Simulation summary

[PBEsol] niobium molybdenum nitride (NbMoN2) (space group P3m1, trigonal), at 8 GPa: density of states within about 0.2 eV of the Fermi level = 0.610 states/eV per atom, mean Fermi velocity = 3.091 10⁵ m/s
[PBE+SOC] L10 PdZn (space group P4/mmm), +0.8% uniaxial strain along [001]: density of states within about 0.2 eV of the Fermi level = 0.210 states/eV per atom, mean Fermi velocity = 11.53 10⁵ m/s
[revTPSS] ordered CoHg0.5Cd0.5 (space group Fm-3m, cubic) (remark: not the ground state): density of states within about 0.2 eV of the Fermi level = 1.149 states/eV per atom, mean Fermi velocity = 2.858 10⁵ m/s, largest spin moment on one atom = 1.495 μB
[PBE] nickel gallium antimonide (Ni2GaSb) (space group Pmn2_1, orthorhombic), +1.2% uniaxial strain along [001]: density of states within about 0.2 eV of the Fermi level = 0.325 states/eV per atom